First-principles data

crystal, space group, functional, remark, bulk modulus [GPa], observed
SSe₂Zn₃, #119, PET-MAD-S 1.6 (machine-learned potential), -, 65, -
Ni₂InSn₃ intermetallic, #224, GGA-PBEsol, -, 95, -
MnCoPdAu6, Cm, MACE-MPA-0 (machine-learned potential), -, 139, -
Ca₂IrRhGa intermetallic, #5, GGA-PBEsol, -, 94, -
ordered In₀.₂Ga₀.₈As₀.₂Sb₀.₈, #8, GGA-PBEsol, -, 52, -
ordered In₀.₂Al₀.₈As₀.₈Sb₀.₂, #160, PET-OMAD-S+D3(BJ) (machine-learned potential), -, 64, -
Nb₄W₃ intermetallic, #166, GGA-PBEsol, -, 241, -
NbFe₄Pt₅ intermetallic, #123, GGA-PBEsol, -, 232, -
ordered NbW₀.₈Mo₀.₂, #123, PET-OMAD-S (machine-learned potential), -, 214, -
ordered LaGa₀.₈Al₀.₂, #123, MACE-MPA-0 (machine-learned potential), -, 51, -
SrZnGa intermetallic, #194, PET-OMat-S (machine-learned potential), doubtful: it relaxed to a cell whose proportions differ from the given one's by over 8%, 35, -
SnGeTe3, P-31m, BEEF-vdW, -, 18, -
ScMnGe, P4/nmm, r²SCAN, doubtful, 92, -
gallium aluminum telluride (GaAlTe₃), #9, PET-OMat-S (machine-learned potential), -, 22, -
CSiV₃, #62, PET-OMAD-S (machine-learned potential), -, 211, -
ordered W₀.₈Mo₀.₂Si₂, #12, MACE-MPA-0 (machine-learned potential), -, 298, -
Ti2Nb2NiCu3, Pmm2, SevenNet-0 (machine-learned potential), -, 174, -
Sr2MgBiP, Cmc21, r²SCAN, -, 39, -
hafnium titanium germanide (Hf₂TiGe₂), #12, MACE-MPA-0 (machine-learned potential), -, 136, -
AgCo₄MnSe₃Te₅, #8, MACE-MPA-0 (machine-learned potential), -, 70, -
Pd5Au, C2/m, GGA-PBEsol, -, 200, -
La2Lu2Co2Sn5, Cm, PET-OMat-S (machine-learned potential), -, 68, -
scandium gallium oxide (Sc₆Ga₂O), #225, r²SCAN, -, 86, -
Hf₂Co₂Au intermetallic, #127, GGA-PBEsol, -, 180, -
Y2MnGa3, P63/mmc, PET-OMat-S (machine-learned potential), -, 69, -
GeP₄RuSn₃, #1, PET-OMat-S (machine-learned potential), -, 81, -
MgHg3SeTe3, R3m, GGA-PBEsol, -, 42, -
ZrW2, P63/mmc, EAM (force field), -, 219, -
Pt, -, GGA-PBEsol, -, 290, bulk modulus 278.3 GPa (fcc)
Ta2Ti2Cu3, P3m1, GGA-PBEsol, -, 173, -
ordered Hf₀.₅Ti₁.₅MoC₂N, #5, MACE-MPA-0 (machine-learned potential), -, 270, -
iron lead germanide (Fe₃Pb₂Ge), #187, PET-OMat-S (machine-learned potential), -, 69, -